{"formula": "Cd4 In2 Te7", "sg": "C2", "xc": "HSEsol", "ΔEf [eV/atom]": -0.5}
{"formula": "Cu2 Ge1 Ni2 Zn3", "sg": "R-3m", "xc": "r2SCAN+rVV10", "ΔEf [eV/atom]": -0.2}
{"formula": "Li2 N2 Zr1", "sg": "P63mc", "xc": "r²SCAN", "ΔEf [eV/atom]": -1.1}
{"formula": "Ba2BiMgO6", "sg": "Fm-3m", "xc": "r2SCAN+rVV10", "ΔEf [eV/atom]": -2.3}
{"formula": "GdAg7ZnSn3Te4Se8", "sg": "P1", "xc": "r2SCAN+rVV10", "ΔEf [eV/atom]": -0.4}
{"formula": "CuReO4", "sg": "I41/a", "xc": "r2SCAN+U+rVV10", "ΔEf [eV/atom]": -1.4}
{"formula": "ordered MgTe0.25Se0.75", "sg": "R-3m", "xc": "r²SCAN", "ΔEf [eV/atom]": -1.3}
{"formula": "Cu1 P1 S3", "sg": "P42/mnm", "xc": "HSE06", "ΔEf [eV/atom]": -0.3}